Task: estimate the RPBE result for W self-diffusion along the Σ3 (112)[1-10] symmetric tilt grain boundary in bcc W (remark: the same calculation in r2SCAN missed its lab check).
Answer: W vacancy migration energy along [11̄0] 1.53 eV, W vacancy migration energy along [111̄] 1.32 eV, W self-interstitial migration energy along [11̄0] 1.24 eV and W self-interstitial migration energy along [111̄] 0.00 eV